{"compound": "reaction Ru(cymene)(tmm)* + O* → Ru(CH2C(CH)CH2)(cymene)* + OH* on Ru(0001)", "system": "cymene: p-cymene, tmm: trimethylenemethane", "method": "RPBE//rev-vdW-DF2", "activation barrier from reactants adsorbed at infinite separation [eV]": 0.49}